Task: estimate the optB88-vdW//rev-vdW-DF2 result for the reaction CH3NCH* → CH3N* + CH* on Si-terminated TiSi(210) (axes b < c < a) (remark: the same calculation in rev-vdW-DF2 missed its lab check).
Answer: forward barrier E_a,fwd, referenced to the adsorbed reactant 0.86 eV